r2SCAN predicts that a free-standing 1.04 nm thick (100) film of RuAl (Pm-3m) (7 atomic layers, both faces Al-terminated, 300 K, current along [010], by projection on atomic spheres) has a proportion of the total ballistic conductance G$_{bal}$ in atomic plane 1 from the top (a plane of aluminum) of 1.9 %, a proportion of the total ballistic conductance G$_{bal}$ in atomic plane 2 from the top (a plane of ruthenium) of 25.7 %, a proportion of the total ballistic conductance G$_{bal}$ in atomic plane 3 from the top (a plane of aluminum) of 1.4 % and a proportion of the total ballistic conductance G$_{bal}$ in atomic plane 4 from the top (a plane of ruthenium) of 42.2 %.
r2SCAN gives a free-standing 0.67 nm thick (110) film of Rh (Fm-3m) (5 atomic layers, with 9.8 O atoms/nm² adsorbed in an ordered layer on the top face, 300 K, current along [1-10], by projection on atomic spheres) (remark: magnetic here, unlike the bulk, perhaps spuriously; functionals differ widely on its moments) a fraction of the ballistic conductance carried by the adsorbed O atoms of 2.5 %, a layer-resolved ballistic conductance fraction (layer 1 from the top) of 18.5 %, a layer-resolved ballistic conductance fraction (layer 2 from the top) of 17.5 %, a layer-resolved ballistic conductance fraction (layer 3 from the top) of 17.2 %, a layer-resolved ballistic conductance fraction (layer 4 from the top) of 22.2 % and a layer-resolved ballistic conductance fraction (layer 5 from the top) of 22.1 %.
r2SCAN predicts that a free-standing 0.68 nm thick (110) film of Ir (Fm-3m) (5 atomic layers, with 9.5 O atoms/nm² adsorbed in an ordered layer on the top face, 300 K, current along [1-10], by projection on atomic spheres) has a fraction of the ballistic conductance carried by the adsorbed O atoms of 4.6 %, a layer-resolved ballistic conductance fraction (layer 1 from the top) of 17.6 %, a layer-resolved ballistic conductance fraction (layer 2 from the top) of 21.1 %, a layer-resolved ballistic conductance fraction (layer 3 from the top) of 13.8 %, a layer-resolved ballistic conductance fraction (layer 4 from the top) of 19.1 % and a layer-resolved ballistic conductance fraction (layer 5 from the top) of 23.8 %.
r2SCAN predicts that a free-standing 2.99 nm thick (110) film of TiN (Fm-3m) (20 atomic layers, 300 K, current along [1-10], by projection on atomic spheres) has a relative contribution of atomic layer 1 from the top (titanium and nitrogen) to the ballistic conductance of 7.5 %, a relative contribution of atomic layer 2 from the top (titanium and nitrogen) to the ballistic conductance of 4.0 %, a relative contribution of atomic layer 3 from the top (titanium and nitrogen) to the ballistic conductance of 3.6 %, a relative contribution of atomic layer 4 from the top (titanium and nitrogen) to the ballistic conductance of 5.0 %, a relative contribution of atomic layer 5 from the top (titanium and nitrogen) to the ballistic conductance of 4.9 % and a relative contribution of atomic layer 6 from the top (titanium and nitrogen) to the ballistic conductance of 4.7 %.
r2SCAN gives a suspended (100)-oriented film, 0.52 nm in thickness, of tantalum arsenide (I4$_{1}$md, #109) (3 monolayers, 300 K, transport along [010], projected onto atomic spheres) a relative contribution of atomic layer 1 from the top (tantalum and arsenic) to the ballistic conductance of 34.9 % and a relative contribution of atomic layer 2 from the top (tantalum and arsenic) to the ballistic conductance of 30.2 %.
r2SCAN predicts that a suspended (100)-oriented film, 1.1 nm in thickness, of cobalt monosilicide (P2$_{1}$3, #198) (from projections on atom-centered spheres, film 20 atomic layers thick, both surfaces ending in Co/Si and cut 0.87 Å above the next Co/Si layer, ordered adsorption of 5.2 F atoms per nm² on the upper one, current flow at 300 K along the in-plane <100> direction that conducts better) (remark: magnetic here, unlike the bulk, perhaps spuriously; functionals differ widely on its moments) has a proportion of the total ballistic conductance G$_{bal}$ in atomic plane 18 from the top (a plane of silicon) of 1.9 %, a proportion of the total ballistic conductance G$_{bal}$ in atomic plane 19 from the top (a plane of silicon) of 1.5 % and a proportion of the total ballistic conductance G$_{bal}$ in atomic plane 20 from the top (a plane of cobalt) of 8.6 %.
r2SCAN gives a suspended (111)-oriented film, 1.07 nm in thickness, of nickel monoaluminide (Pm-3m, #221) (13 atomic layers thick, Al-terminated top and bottom, current in the [10-1] direction at 300 K, site-projected within atomic spheres) a proportion of the total ballistic conductance G$_{bal}$ in atomic plane 7 from the top (a plane of aluminum) of 1.4 %.
r2SCAN predicts that a free-standing 1.98 nm thick (111) film of TiSi2 (Fddd) (with a the shortest axis and c the longest, 32 atomic layers, both faces Si-terminated and cut 0.28 Å above the next Si layer, 300 K, current along [1-10], by projection on atomic spheres) (remark: partly reconstructed from the ideal cut) has a proportion of the total ballistic conductance G$_{bal}$ in atomic plane 1 from the top (a plane of silicon) of 1.7 %, a proportion of the total ballistic conductance G$_{bal}$ in atomic plane 2 from the top (a plane of silicon) of 2.1 %, a proportion of the total ballistic conductance G$_{bal}$ in atomic plane 3 from the top (a plane of silicon) of 1.6 %, a proportion of the total ballistic conductance G$_{bal}$ in atomic plane 4 from the top (a plane of titanium) of 9.6 %, a proportion of the total ballistic conductance G$_{bal}$ in atomic plane 5 from the top (a plane of titanium) of 8.9 % and a proportion of the total ballistic conductance G$_{bal}$ in atomic plane 6 from the top (a plane of silicon) of 0.8 %.
r2SCAN predicts that a free-standing 0.72 nm thick (0001) film of TaN (P-6m2) (5 atomic layers, both faces Ta-terminated, with 6.7 Cl atoms/nm² adsorbed in an ordered layer on the top face, 300 K, current along [11-20], by projection on atomic spheres) (remark: a slightly lower magnetic state may exist; the adsorbed atoms are so close that they probably repel and overlap) has a fraction of the ballistic conductance carried by the adsorbed Cl atoms of 0.4 %, a proportion of the total ballistic conductance G$_{bal}$ in atomic plane 1 from the top (a plane of tantalum) of 12.2 %, a proportion of the total ballistic conductance G$_{bal}$ in atomic plane 2 from the top (a plane of nitrogen) of 1.1 %, a proportion of the total ballistic conductance G$_{bal}$ in atomic plane 3 from the top (a plane of tantalum) of 7.9 %, a proportion of the total ballistic conductance G$_{bal}$ in atomic plane 4 from the top (a plane of nitrogen) of 3.3 % and a proportion of the total ballistic conductance G$_{bal}$ in atomic plane 5 from the top (a plane of tantalum) of 75.1 %.
PBEsol predicts that a suspended (110)-oriented film, 0.8 nm in thickness, of cobalt aluminide (Pm-3m, #221) (4-atomic-layer slab, ordered Cl adsorption on the top side at 8.9 × 10¹⁴ atoms/cm², conduction along [001] at 300 K, site-projected within atomic spheres) (remark: the adsorbed atoms are so close that they probably repel and overlap) has a fraction of the ballistic conductance carried by the adsorbed Cl atoms of 2.2 %, a relative contribution of atomic layer 1 from the top (aluminum and cobalt) to the ballistic conductance of 24.0 %, a relative contribution of atomic layer 2 from the top (aluminum and cobalt) to the ballistic conductance of 20.7 %, a relative contribution of atomic layer 3 from the top (aluminum and cobalt) to the ballistic conductance of 17.6 % and a relative contribution of atomic layer 4 from the top (aluminum and cobalt) to the ballistic conductance of 35.5 %.
r2SCAN gives a free-standing wire, 1.3 nm across and running along [100], of scandium trialuminide (Pm-3m, #221) (longitudinal transport at 300 K, one 32-atom Al$_{24}$Sc$_{8}$ unit per period, from projections onto atom-centered spheres) a relative contribution of under-coordinated atoms to the ballistic conductance of 69.0 %.
r2SCAN predicts that a free-standing 1.1 nm thick (100) film of Mo (Im-3m) (7 atomic layers, with 10.1 N atoms/nm² adsorbed in an ordered layer on the top face, 300 K, current along [001], by projection on atomic spheres) (remark: magnetic here, unlike the bulk, perhaps spuriously; another spin state competes) has a layer-resolved ballistic conductance fraction (layer 6 from the top) of 6.6 % and a layer-resolved ballistic conductance fraction (layer 7 from the top) of 28.7 %.
r2SCAN predicts that a suspended (001)-oriented film, 2.36 nm in thickness, of niobium arsenide (I4$_{1}$md, #109) (asymmetrically terminated, 16 atomic layers with Nb topmost, temperature 300 K, transport axis: in-plane <100> with the smaller conductance, atomic-sphere-projected) (remark: magnetic here, unlike the bulk, perhaps spuriously) has a proportion of the total ballistic conductance G$_{bal}$ in atomic plane 1 from the top (a plane of niobium) of 23.2 %, a proportion of the total ballistic conductance G$_{bal}$ in atomic plane 2 from the top (a plane of arsenic) of 1.7 %, a proportion of the total ballistic conductance G$_{bal}$ in atomic plane 3 from the top (a plane of niobium) of 11.7 %, a proportion of the total ballistic conductance G$_{bal}$ in atomic plane 4 from the top (a plane of arsenic) of 1.1 %, a proportion of the total ballistic conductance G$_{bal}$ in atomic plane 5 from the top (a plane of niobium) of 8.6 % and a proportion of the total ballistic conductance G$_{bal}$ in atomic plane 6 from the top (a plane of arsenic) of 0.9 %.
r2SCAN predicts that a free-standing 2.99 nm thick (111) film of Al (Fm-3m) (13 atomic layers, 300 K, current along [10-1], by projection on atomic spheres) has a layer-resolved ballistic conductance fraction (layer 1 from the top) of 9.1 %, a layer-resolved ballistic conductance fraction (layer 2 from the top) of 8.2 %, a layer-resolved ballistic conductance fraction (layer 3 from the top) of 7.5 %, a layer-resolved ballistic conductance fraction (layer 4 from the top) of 7.5 %, a layer-resolved ballistic conductance fraction (layer 5 from the top) of 7.1 % and a layer-resolved ballistic conductance fraction (layer 6 from the top) of 7.2 %.
r2SCAN gives a suspended (110)-oriented film, 0.75 nm in thickness, of cobalt disilicide (Fm-3m, #225) (4-atomic-layer slab, ordered N adsorption on the top side at 5 × 10¹⁴ atoms/cm², conduction along [1-10] at 300 K, site-projected within atomic spheres) a fraction of the ballistic conductance carried by the adsorbed N atoms of 4.1 %, a relative contribution of atomic layer 1 from the top (cobalt and silicon) to the ballistic conductance of 27.3 %, a relative contribution of atomic layer 2 from the top (cobalt and silicon) to the ballistic conductance of 25.4 %, a relative contribution of atomic layer 3 from the top (cobalt and silicon) to the ballistic conductance of 17.9 % and a relative contribution of atomic layer 4 from the top (cobalt and silicon) to the ballistic conductance of 25.4 %.
r2SCAN predicts that a suspended (0001)-oriented film, 1.11 nm in thickness, of molybdenum phosphide (P-6m2, #187) (7 atomic layers thick, Mo-terminated top and bottom, top side covered with 5.5 ordered F adatoms per nm², current in the [11-20] direction at 300 K, site-projected within atomic spheres) (remark: magnetic here, unlike the bulk, perhaps spuriously; functionals differ widely on its moments) has a fraction of the ballistic conductance carried by the adsorbed F atoms of 0.8 %, a proportion of the total ballistic conductance G$_{bal}$ in atomic plane 1 from the top (a plane of molybdenum) of 28.7 %, a proportion of the total ballistic conductance G$_{bal}$ in atomic plane 2 from the top (a plane of phosphorus) of 0.9 %, a proportion of the total ballistic conductance G$_{bal}$ in atomic plane 3 from the top (a plane of molybdenum) of 21.7 %, a proportion of the total ballistic conductance G$_{bal}$ in atomic plane 4 from the top (a plane of phosphorus) of 0.9 % and a proportion of the total ballistic conductance G$_{bal}$ in atomic plane 5 from the top (a plane of molybdenum) of 23.5 %.
r2SCAN predicts that a suspended (001)-oriented film, 1.02 nm in thickness, of titanium aluminide (P4/mmm, #123) (indices of the four-atom cell, 5 atomic layers, both faces Al-terminated, 300 K, current along [1-10], by projection on atomic spheres) has a proportion of the total ballistic conductance G$_{bal}$ in atomic plane 1 from the top (a plane of aluminum) of 4.7 %, a proportion of the total ballistic conductance G$_{bal}$ in atomic plane 2 from the top (a plane of titanium) of 44.0 % and a proportion of the total ballistic conductance G$_{bal}$ in atomic plane 3 from the top (a plane of aluminum) of 2.7 %.
r2SCAN predicts that a free-standing 1.14 nm thick (110) film of WSi2 (I4/mmm) (5 atomic layers, 300 K, current along [1-1-1], by projection on atomic spheres) has a relative contribution of atomic layer 1 from the top (tungsten and silicon) to the ballistic conductance of 34.7 %, a relative contribution of atomic layer 2 from the top (tungsten and silicon) to the ballistic conductance of 10.3 % and a relative contribution of atomic layer 3 from the top (tungsten and silicon) to the ballistic conductance of 10.0 %.
r2SCAN gives a free-standing 1.2 nm diameter [110] nanowire of PtAl (P213) (54 atoms per repeat, as Al27Pt27, 300 K, current along the wire, by projection on atomic spheres) a relative contribution of under-coordinated atoms to the ballistic conductance of 74.0 %.
r2SCAN gives a suspended (110)-oriented film, 1.81 nm in thickness, of molybdenum disilicide (I4/mmm, #139) (8-atomic-layer slab, ordered H adsorption on the top side at 5.6 × 10¹⁴ atoms/cm², conduction along [1-1-1] at 300 K, site-projected within atomic spheres) a relative contribution of atomic layer 6 from the top (molybdenum and silicon) to the ballistic conductance of 4.3 %, a relative contribution of atomic layer 7 from the top (molybdenum and silicon) to the ballistic conductance of 5.0 % and a relative contribution of atomic layer 8 from the top (molybdenum and silicon) to the ballistic conductance of 34.3 %.
r2SCAN predicts that a suspended (001)-oriented film, 0.84 nm in thickness, of nickel monosilicide (Pnma, #62) (12-atomic-layer slab, Si-terminated on both sides, unrelaxed spacing of 0.59 Å to the subsurface Ni layer, ordered Cl adlayer (5.9 atoms/nm²) on the top surface, T = 300 K, transport along [010], projected onto atomic spheres) has a proportion of the total ballistic conductance G$_{bal}$ in atomic plane 6 from the top (a plane of nickel) of 12.4 %, a proportion of the total ballistic conductance G$_{bal}$ in atomic plane 7 from the top (a plane of nickel) of 12.2 %, a proportion of the total ballistic conductance G$_{bal}$ in atomic plane 8 from the top (a plane of silicon) of 3.2 %, a proportion of the total ballistic conductance G$_{bal}$ in atomic plane 9 from the top (a plane of silicon) of 2.9 %, a proportion of the total ballistic conductance G$_{bal}$ in atomic plane 10 from the top (a plane of nickel) of 12.0 % and a proportion of the total ballistic conductance G$_{bal}$ in atomic plane 11 from the top (a plane of nickel) of 15.0 %.
r2SCAN predicts that a free-standing wire, 0.95 nm across and running along [110], of copper dialuminide (I4/mcm, #140) (longitudinal transport at 300 K, one 42-atom Al$_{28}$Cu$_{14}$ unit per period, from projections onto atom-centered spheres) has a relative contribution of under-coordinated atoms to the ballistic conductance of 71.0 %.
r2SCAN predicts that a suspended (110)-oriented film, 4.02 nm in thickness, of AlIr (Pm-3m, #221) (19 monolayers, 300 K, transport along [001], projected onto atomic spheres) has a relative contribution of atomic layer 1 from the top (aluminum and iridium) to the ballistic conductance of 11.5 %, a relative contribution of atomic layer 2 from the top (aluminum and iridium) to the ballistic conductance of 7.6 %, a relative contribution of atomic layer 3 from the top (aluminum and iridium) to the ballistic conductance of 5.2 %, a relative contribution of atomic layer 4 from the top (aluminum and iridium) to the ballistic conductance of 3.9 %, a relative contribution of atomic layer 5 from the top (aluminum and iridium) to the ballistic conductance of 3.8 % and a relative contribution of atomic layer 6 from the top (aluminum and iridium) to the ballistic conductance of 3.9 %.
r2SCAN predicts that a free-standing 0.88 nm thick (0001) film of NbSi2 (P6222) (4 atomic layers, 300 K, current along [11-20], by projection on atomic spheres) has a relative contribution of atomic layer 1 from the top (niobium and silicon) to the ballistic conductance of 36.8 %, a relative contribution of atomic layer 2 from the top (niobium and silicon) to the ballistic conductance of 19.1 %, a relative contribution of atomic layer 3 from the top (niobium and silicon) to the ballistic conductance of 13.2 % and a relative contribution of atomic layer 4 from the top (niobium and silicon) to the ballistic conductance of 30.9 %.
r2SCAN gives a suspended (10-10)-oriented film, 0.47 nm in thickness, of osmium (P6$_{3}$/mmc, #194) (film of 4 atomic layers, two Os-terminated surfaces cut 0.79 Å above the underlying layer, conduction along [1-210] at 300 K, site-projected using atomic spheres) a layer-resolved ballistic conductance fraction (layer 1 from the top) of 26.0 % and a layer-resolved ballistic conductance fraction (layer 2 from the top) of 24.0 %.
r2SCAN gives a suspended (110)-oriented film, 4.04 nm in thickness, of tungsten (Im-3m, #229) (18 monolayers, 300 K, transport along [1-1-1], projected onto atomic spheres) a layer-resolved ballistic conductance fraction (layer 7 from the top) of 4.9 %, a layer-resolved ballistic conductance fraction (layer 8 from the top) of 5.0 % and a layer-resolved ballistic conductance fraction (layer 9 from the top) of 5.0 %.
r2SCAN predicts that a suspended (100)-oriented film, 0.5 nm in thickness, of tantalum metal (Im-3m, #229) (3 monolayers, 300 K, transport along [001], projected onto atomic spheres) has a layer-resolved ballistic conductance fraction (layer 1 from the top) of 36.9 % and a layer-resolved ballistic conductance fraction (layer 2 from the top) of 26.1 %.
r2SCAN gives a free-standing 2.41 nm thick (0001) film of WC (P-6m2) (17 atomic layers, both faces W-terminated, 300 K, current along [11-20], by projection on atomic spheres) a proportion of the total ballistic conductance G$_{bal}$ in atomic plane 1 from the top (a plane of tungsten) of 19.8 %, a proportion of the total ballistic conductance G$_{bal}$ in atomic plane 2 from the top (a plane of carbon) of 2.3 %, a proportion of the total ballistic conductance G$_{bal}$ in atomic plane 3 from the top (a plane of tungsten) of 7.7 %, a proportion of the total ballistic conductance G$_{bal}$ in atomic plane 4 from the top (a plane of carbon) of 1.1 %, a proportion of the total ballistic conductance G$_{bal}$ in atomic plane 5 from the top (a plane of tungsten) of 6.7 % and a proportion of the total ballistic conductance G$_{bal}$ in atomic plane 6 from the top (a plane of carbon) of 1.1 %.
r2SCAN gives a free-standing 1.49 nm thick (0001) film of Ru (P63/mmc) (7 atomic layers, 300 K, current along [11-20], by projection on atomic spheres) a layer-resolved ballistic conductance fraction (layer 1 from the top) of 18.6 %, a layer-resolved ballistic conductance fraction (layer 2 from the top) of 11.6 %, a layer-resolved ballistic conductance fraction (layer 3 from the top) of 13.1 % and a layer-resolved ballistic conductance fraction (layer 4 from the top) of 13.6 %.
r2SCAN gives a free-standing 0.81 nm diameter [110] nanowire of NiSi2 (Fm-3m) (15 atoms per repeat, as Ni5Si10, 300 K, current along the wire, by projection on atomic spheres) (remark: magnetic here, unlike the bulk, perhaps spuriously; another spin state competes) a relative contribution of under-coordinated atoms to the ballistic conductance of 86.0 %.
r2SCAN gives a suspended (111)-oriented film, 1.24 nm in thickness, of copper (Fm-3m, #225) (6-atomic-layer slab, ordered H adsorption on the top side at 9 × 10¹⁴ atoms/cm², conduction along [10-1] at 300 K, site-projected within atomic spheres) a layer-resolved ballistic conductance fraction (layer 6 from the top) of 17.2 %.
r2SCAN gives a free-standing wire, 0.66 nm across and running along [110], of niobium phosphide (I4$_{1}$md, #109) (longitudinal transport at 300 K, one 10-atom Nb$_{5}$P$_{5}$ unit per period, from projections onto atom-centered spheres) (remark: partly reconstructed from the ideal cut) a relative contribution of under-coordinated atoms to the ballistic conductance of 86.0 %.